Relaxed structures from a DFT study of Mg on In's site at the In core of the 30° Shockley partial in InP (F-43m)

They can include metastable forms and reference structures, such as a clean host or a free molecule. Learned potentials proposed many of the starting structures, and made any amorphous part.

The defect in the dipole's cell (In287MgP288, charge -1), relaxed in r2SCAN:
576
Lattice="22.3452 -20.4671 0.9988 21.172 20.4671 -0.9253 0 0 16.707" pbc="T T T"
P 13.006 9.799 -0.412
In 27.55 7.216 -0.255
P 27.512 9.774 -0.255
In 15.436 10.64 -0.276
In 29.907 10.641 -0.339
P 15.467 13.194 -0.252
P 17.895 6.39 -0.229
P 25.143 6.373 -0.196
In 20.314 7.23 -0.193
P 20.284 9.784 -0.207
In 22.696 10.631 -0.201
P 22.698 13.187 -0.16
In 25.102 14.037 -0.195
In 17.886 14.051 -0.17
In 25.22 3.816 -0.137
P 17.971 16.606 -0.073
P 25.13 16.593 -0.11
In 15.859 0.445 0.033
In 22.942 0.413 0.02
In 20.387 17.47 -0.05
P 13.522 -0.477 0.14
In 27.998 -2.98 0.227
P 32.984 -3.728 0.347
In 13.547 -3.033 0.295
In 11.175 -6.567 0.487
In 32.959 -6.303 0.465
P 11.225 -4.051 0.497
P 8.736 -7.283 0.623
In 6.345 -3.004 0.743
In 35.452 -2.933 0.816
P 6.395 -0.439 0.877
In 4.059 0.472 0.998
P 42.966 -0.438 1.108
In 40.565 0.421 1.167
P 4.409 3.007 1.249
P 35.633 -0.393 1.282
In 6.859 3.839 1.307
P 6.923 6.395 1.421
In 35.928 3.891 1.53
P 9.976 -0.635 1.635
P 35.967 6.444 1.567
In 9.361 7.216 1.615
P 11.893 2.925 1.718
P 33.524 3.124 1.694
In 31.146 7.285 1.706
P 31.128 9.834 1.734
In 11.798 10.687 1.659
In 14.303 3.832 1.843
P 14.244 6.388 1.761
P 28.762 6.384 1.828
P 16.655 9.787 1.823
In 26.311 10.626 1.841
In 28.83 3.821 1.886
P 21.524 6.377 1.903
In 16.67 7.233 1.85
In 23.937 7.223 1.893
P 23.903 9.78 1.884
In 19.073 10.637 1.881
P 19.092 13.193 1.921
P 26.304 13.183 1.878
In 21.504 14.047 1.939
P 31.268 -0.452 1.978
P 19.183 2.976 1.951
P 26.427 2.969 1.956
In 21.598 3.823 1.967
P 21.569 16.604 2.035
In 23.976 17.47 2.006
P 24.175 -0.441 2.107
In 12.244 0.415 2.144
In 19.347 0.427 2.131
In 26.579 0.413 2.068
P 16.945 -0.426 2.184
P 19.533 -17.483 2.306
In 21.936 -16.62 2.256
P 22.007 -14.06 2.339
In 24.421 -13.208 2.343
In 21.995 -6.392 2.338
P 21.926 -3.836 2.261
P 29.237 -3.833 2.348
In 17.1 -2.979 2.298
In 24.341 -2.992 2.267
In 33.522 0.651 2.33
In 17.199 -13.193 2.403
P 17.201 -10.637 2.43
P 24.447 -10.649 2.372
In 19.609 -9.793 2.378
In 26.868 -9.802 2.414
P 19.582 -7.237 2.359
P 26.859 -7.244 2.381
In 14.75 -6.404 2.45
P 14.706 -3.846 2.41
In 31.666 -2.952 2.374
In 29.284 -6.389 2.451
In 9.962 -3.1 2.479
P 31.73 -10.678 2.557
In 12.373 -9.82 2.571
P 12.354 -7.268 2.612
P 34.165 -7.209 2.59
In 7.531 -6.435 2.72
In 36.603 -6.388 2.822
P 7.56 -3.883 2.78
In 7.824 0.434 2.807
P 36.658 -3.832 2.922
In 39.105 -3.01 3.02
P 2.977 -0.437 3.107
P 39.376 -0.459 3.245
In 0.585 0.436 3.168
In 36.981 0.368 3.353
P 8.136 2.934 3.379
P 37.1 2.958 3.58
In 10.594 3.732 3.744
P 10.585 6.315 3.726
In 34.772 7.269 3.672
In 32.382 3.981 3.808
P 32.343 6.513 3.799
In 13.003 7.222 3.831
P 13.006 9.793 3.768
In 29.924 10.657 3.835
P 17.889 6.374 3.95
In 27.557 7.234 3.918
P 27.523 9.792 3.92
In 15.433 10.644 3.9
P 15.456 13.204 3.926
P 15.526 2.973 3.968
P 30.035 2.966 3.964
In 17.954 3.819 4.025
In 25.22 3.822 4.036
P 25.151 6.379 3.979
In 20.308 7.225 3.986
P 20.287 9.781 3.97
In 22.7 10.634 3.976
P 22.715 13.194 4.016
In 17.88 14.046 4.012
In 25.123 14.052 3.981
In 30.128 0.384 4.105
P 22.815 2.971 4.062
P 17.943 16.602 4.119
P 25.193 16.615 4.065
In 20.361 17.464 4.132
P 27.733 -0.451 4.195
P 20.581 -0.437 4.206
In 15.66 0.428 4.235
In 22.976 0.419 4.186
P 23.133 -17.472 4.343
In 25.551 -16.609 4.345
In 20.717 -2.989 4.344
In 18.318 -16.631 4.402
P 25.63 -14.052 4.436
In 20.795 -13.21 4.433
P 23.208 -7.241 4.434
In 18.375 -6.395 4.45
P 18.314 -3.84 4.38
P 25.565 -3.844 4.373
In 27.989 -2.994 4.412
P 13.22 -0.433 4.369
P 18.388 -14.065 4.479
In 28.054 -13.203 4.501
P 20.812 -10.648 4.465
P 28.093 -10.642 4.515
In 16 -9.8 4.53
In 23.227 -9.799 4.457
P 15.973 -7.247 4.521
In 25.63 -6.399 4.458
P 32.991 -3.723 4.536
In 13.474 -2.984 4.477
P 13.599 -10.653 4.627
In 30.522 -9.787 4.626
P 30.536 -7.216 4.562
In 11.112 -6.359 4.674
In 32.96 -6.305 4.652
P 11.056 -3.766 4.691
P 8.73 -7.255 4.8
In 6.434 -2.997 4.91
In 35.461 -2.967 5.021
P 6.74 -0.437 5.001
In 4.293 0.43 5.142
In 33.598 0.65 5.129
P 42.884 -0.442 5.298
In 40.489 0.424 5.381
P 4.447 2.985 5.416
P 35.844 -0.468 5.493
In 6.884 3.822 5.465
P 6.934 6.383 5.584
In 35.955 3.889 5.686
P 35.976 6.442 5.747
In 9.365 7.214 5.784
In 11.797 10.684 5.837
P 11.841 2.89 5.925
P 33.565 3.103 5.866
P 14.23 6.364 5.943
In 31.139 7.294 5.905
P 31.125 9.84 5.916
In 14.273 3.801 6.032
In 28.818 3.826 6.032
P 28.756 6.389 6.002
In 16.659 7.219 6.024
P 16.65 9.776 5.994
In 26.309 10.62 6.018
P 19.19 2.976 6.126
P 26.418 2.97 6.13
In 21.603 3.822 6.143
P 21.526 6.377 6.079
In 23.939 7.221 6.067
P 23.901 9.777 6.061
In 19.07 10.63 6.056
P 19.095 13.187 6.093
P 26.297 13.176 6.062
In 21.507 14.046 6.109
P 31.471 -0.382 6.181
P 21.575 16.604 6.198
In 23.982 17.478 6.162
P 16.967 -0.435 6.281
P 24.148 -0.445 6.299
In 19.363 0.426 6.267
In 26.542 0.414 6.27
In 21.92 -16.617 6.436
P 21.92 -3.839 6.446
In 24.335 -2.996 6.445
P 19.513 -17.481 6.483
P 22 -14.058 6.517
In 24.413 -13.198 6.521
P 24.446 -10.64 6.548
P 19.579 -7.237 6.543
In 21.992 -6.394 6.519
P 14.707 -3.856 6.536
P 29.26 -3.812 6.523
In 17.099 -2.987 6.455
In 17.205 -13.193 6.58
P 17.201 -10.636 6.615
In 19.609 -9.794 6.559
In 26.87 -9.793 6.595
P 26.867 -7.233 6.558
In 14.755 -6.412 6.608
In 29.294 -6.374 6.632
In 31.69 -2.908 6.572
In 12.102 0.406 6.565
P 31.73 -10.68 6.732
In 12.372 -9.825 6.707
P 12.357 -7.275 6.702
P 34.162 -7.213 6.772
In 7.524 -6.45 6.909
In 9.926 -3.1 6.92
In 36.599 -6.395 7.018
P 7.528 -3.902 7.002
P 36.641 -3.841 7.129
In 39.08 -2.997 7.217
P 3.006 -0.426 7.194
In 7.682 0.45 7.234
In 0.606 0.434 7.286
P 39.309 -0.442 7.47
In 36.911 0.443 7.628
P 8.091 2.969 7.581
P 9.933 -0.626 7.745
P 37.098 3.004 7.771
In 34.76 7.277 7.847
In 10.561 3.751 7.941
P 10.576 6.327 7.905
P 13.005 9.794 7.946
In 32.369 3.897 7.96
P 32.351 6.455 7.965
In 12.997 7.225 8.009
In 29.906 10.641 8.016
P 15.555 2.978 8.142
P 30 2.997 8.13
P 17.894 6.39 8.126
In 27.549 7.216 8.099
P 20.283 9.784 8.149
P 27.512 9.774 8.099
In 15.436 10.633 8.075
P 15.468 13.185 8.1
In 30.187 0.446 8.22
P 22.811 2.967 8.243
In 17.969 3.84 8.197
In 25.22 3.816 8.218
P 25.142 6.373 8.158
In 20.314 7.23 8.162
In 22.696 10.63 8.153
P 22.698 13.186 8.195
In 17.886 14.048 8.183
In 25.102 14.036 8.159
P 25.13 16.592 8.244
P 27.785 -0.435 8.34
P 17.964 16.603 8.285
In 20.38 17.468 8.303
P 20.534 -0.432 8.391
In 15.859 0.445 8.387
In 22.941 0.413 8.375
P 23.139 -17.475 8.508
In 25.559 -16.613 8.503
P 25.568 -3.838 8.545
In 20.7 -2.985 8.522
P 13.522 -0.478 8.494
In 18.327 -16.625 8.592
P 25.632 -14.056 8.602
In 20.796 -13.208 8.615
P 20.817 -10.648 8.642
In 23.23 -9.798 8.636
P 23.212 -7.241 8.61
In 18.361 -6.39 8.629
In 25.632 -6.394 8.634
P 18.292 -3.833 8.559
In 13.547 -3.033 8.649
In 27.99 -2.981 8.579
P 18.391 -14.061 8.659
In 28.06 -13.217 8.668
P 28.092 -10.653 8.689
In 15.983 -9.797 8.708
P 15.953 -7.238 8.702
P 30.531 -7.224 8.741
P 32.978 -3.735 8.72
P 13.572 -10.63 8.804
In 30.52 -9.794 8.803
In 11.175 -6.567 8.841
In 32.955 -6.311 8.837
P 11.226 -4.051 8.851
P 8.735 -7.283 8.977
In 6.345 -3.005 9.097
In 35.435 -2.947 9.237
P 6.394 -0.44 9.231
In 4.058 0.47 9.352
P 42.959 -0.44 9.46
In 40.556 0.415 9.54
P 4.408 3.005 9.604
P 35.633 -0.405 9.659
In 6.858 3.838 9.66
P 6.922 6.393 9.775
In 35.927 3.877 9.885
P 35.966 6.434 9.917
P 9.976 -0.635 9.989
P 33.522 3.115 10.047
In 9.361 7.214 9.969
In 11.796 10.689 10.016
P 11.893 2.925 10.072
P 14.244 6.387 10.116
In 31.146 7.284 10.06
P 31.128 9.832 10.087
In 14.302 3.832 10.197
In 28.829 3.822 10.242
P 28.761 6.384 10.182
In 16.669 7.236 10.205
In 23.936 7.223 10.247
P 16.652 9.79 10.179
P 23.902 9.78 10.238
In 19.07 10.64 10.235
In 26.31 10.626 10.195
P 26.304 13.183 10.232
P 31.269 -0.469 10.333
P 19.183 2.976 10.306
P 26.427 2.967 10.309
In 21.598 3.822 10.321
P 21.524 6.377 10.257
P 19.088 13.195 10.277
In 21.499 14.048 10.292
In 26.58 0.411 10.424
P 21.564 16.605 10.388
In 23.972 17.469 10.359
P 16.945 -0.426 10.537
P 24.175 -0.442 10.46
In 12.244 0.414 10.497
In 19.347 0.427 10.486
In 21.931 -16.623 10.61
P 21.925 -3.837 10.614
In 24.341 -2.993 10.619
P 19.528 -17.487 10.661
P 22.004 -14.063 10.693
In 24.418 -13.211 10.697
P 24.442 -10.653 10.726
In 19.607 -9.795 10.732
P 19.581 -7.238 10.712
P 26.851 -7.249 10.734
In 21.993 -6.393 10.692
P 29.213 -3.841 10.694
In 17.1 -2.98 10.652
In 33.516 0.643 10.704
In 17.197 -13.197 10.758
P 17.199 -10.64 10.783
In 26.864 -9.806 10.769
In 14.75 -6.405 10.803
In 29.275 -6.395 10.81
P 14.707 -3.847 10.763
In 9.962 -3.1 10.834
In 31.644 -2.978 10.759
P 31.728 -10.682 10.912
In 12.373 -9.821 10.924
P 34.167 -7.213 10.949
P 12.355 -7.269 10.966
In 7.53 -6.436 11.074
P 7.559 -3.883 11.134
In 36.606 -6.367 11.168
In 7.824 0.434 11.161
P 36.63 -3.841 11.307
In 39.055 -3.027 11.374
P 2.974 -0.437 11.46
In 0.58 0.432 11.522
P 39.361 -0.47 11.602
P 8.136 2.933 11.733
In 36.962 0.356 11.766
P 37.099 2.957 11.935
In 34.773 7.266 12.023
In 10.593 3.733 12.098
P 10.585 6.315 12.08
P 13.007 9.794 12.123
In 32.383 3.977 12.161
P 32.344 6.51 12.151
In 13.002 7.226 12.186
In 29.924 10.656 12.188
P 15.526 2.973 12.322
P 30.035 2.965 12.316
P 17.887 6.376 12.304
P 25.151 6.378 12.332
In 20.307 7.226 12.34
In 27.557 7.234 12.272
P 20.284 9.783 12.324
P 27.523 9.791 12.274
In 22.698 10.635 12.33
In 15.43 10.657 12.256
P 15.447 13.21 12.282
In 25.12 14.052 12.335
P 22.816 2.97 12.416
In 17.954 3.821 12.379
In 25.221 3.82 12.39
P 22.712 13.195 12.369
In 17.868 14.055 12.366
P 25.19 16.615 12.418
P 27.737 -0.452 12.548
In 22.978 0.418 12.54
In 30.136 0.382 12.459
P 17.933 16.608 12.471
In 20.347 17.462 12.484
P 20.581 -0.437 12.559
In 15.66 0.428 12.589
P 23.13 -17.476 12.696
In 25.547 -16.612 12.699
P 18.316 -3.84 12.733
P 25.559 -3.846 12.727
In 20.719 -2.989 12.698
P 13.221 -0.433 12.723
In 18.313 -16.632 12.759
P 18.388 -14.065 12.833
P 25.627 -14.056 12.79
In 20.794 -13.21 12.788
P 20.811 -10.649 12.818
In 23.226 -9.8 12.811
P 23.206 -7.243 12.788
In 18.376 -6.395 12.803
In 25.627 -6.401 12.813
In 13.474 -2.984 12.83
In 27.983 -2.998 12.765
In 28.051 -13.208 12.854
P 28.088 -10.648 12.868
In 16 -9.801 12.883
P 15.973 -7.247 12.874
P 30.53 -7.227 12.913
P 32.989 -3.72 12.852
P 13.6 -10.655 12.979
In 30.517 -9.792 12.98
In 11.112 -6.359 13.027
In 32.942 -6.273 12.992
P 11.057 -3.767 13.044
P 8.731 -7.256 13.153
In 6.431 -2.997 13.264
Mg 35.429 -2.964 13.37
P 6.739 -0.437 13.354
In 4.291 0.429 13.494
In 33.633 0.64 13.507
P 42.881 -0.444 13.652
In 40.481 0.413 13.735
P 4.447 2.984 13.769
In 6.883 3.822 13.818
P 35.844 -0.503 13.883
P 6.935 6.383 13.937
In 35.954 3.893 14.038
P 35.976 6.446 14.1
In 9.366 7.217 14.138
P 33.565 3.104 14.22
In 11.799 10.703 14.186
P 11.841 2.89 14.279
P 14.23 6.365 14.297
In 31.141 7.293 14.257
P 16.648 9.781 14.349
P 31.126 9.839 14.268
In 14.273 3.802 14.385
In 28.82 3.826 14.385
P 21.526 6.377 14.432
P 28.757 6.388 14.355
In 16.657 7.223 14.379
In 23.939 7.221 14.42
P 23.901 9.777 14.414
In 19.068 10.634 14.409
In 26.309 10.62 14.371
P 19.091 13.19 14.446
P 26.297 13.176 14.414
P 31.477 -0.383 14.53
P 19.19 2.976 14.479
P 26.419 2.968 14.483
In 21.604 3.822 14.496
In 21.503 14.048 14.463
P 21.572 16.606 14.549
In 23.979 17.478 14.515
P 16.968 -0.435 14.634
In 19.363 0.426 14.62
In 26.544 0.412 14.621
P 24.149 -0.445 14.653
P 19.512 -17.487 14.836
In 21.916 -16.619 14.788
P 21.922 -3.838 14.801
In 17.1 -2.987 14.808
In 24.337 -2.996 14.802
P 22 -14.059 14.87
In 17.205 -13.19 14.933
In 24.412 -13.199 14.875
P 24.445 -10.642 14.902
In 19.61 -9.792 14.912
In 26.868 -9.794 14.948
P 19.58 -7.236 14.897
P 26.865 -7.235 14.912
In 21.993 -6.394 14.874
P 14.708 -3.856 14.89
P 29.252 -3.813 14.877
In 31.689 -2.923 14.87
In 12.102 0.406 14.918
P 17.202 -10.634 14.969
In 14.756 -6.412 14.961
In 29.293 -6.373 14.978
P 31.734 -10.678 15.084
In 12.374 -9.826 15.059
P 12.358 -7.276 15.054
P 34.167 -7.197 15.11
In 7.524 -6.45 15.262
In 9.925 -3.1 15.273
In 36.603 -6.346 15.375
P 7.527 -3.902 15.355
P 36.643 -3.811 15.444
P 3.007 -0.426 15.548
In 39.055 -2.998 15.574
In 0.606 0.434 15.637
In 7.681 0.451 15.587
P 39.301 -0.438 15.828
In 36.904 0.483 15.94
P 8.091 2.969 15.935
P 9.932 -0.626 16.097
P 37.105 3.033 16.13
In 34.761 7.28 16.199
In 10.562 3.753 16.295
In 32.37 3.901 16.31
P 10.576 6.329 16.259
P 32.352 6.458 16.32
In 12.997 7.229 16.361
P 15.555 2.978 16.495
P 30.002 2.996 16.483
In 17.969 3.839 16.55
In 30.188 0.443 16.556
P 22.811 2.967 16.596
P 20.535 -0.432 16.745
P 27.786 -0.434 16.695
P 23.139 -17.474 16.86
In 18.335 -16.615 16.942
In 25.559 -16.612 16.856
P 18.292 -3.832 16.913
P 25.574 -3.836 16.903
In 20.701 -2.984 16.876
P 18.396 -14.053 17.012
P 25.633 -14.055 16.955
In 20.801 -13.203 16.967
In 28.061 -13.216 17.02
P 28.094 -10.651 17.042
P 20.819 -10.644 16.996
In 23.232 -9.796 16.99
P 23.215 -7.238 16.965
In 18.362 -6.389 16.983
In 25.635 -6.392 16.987
In 15.983 -9.795 17.061
P 15.953 -7.236 17.056
P 30.534 -7.22 17.09
P 13.573 -10.627 17.158
In 30.522 -9.79 17.151
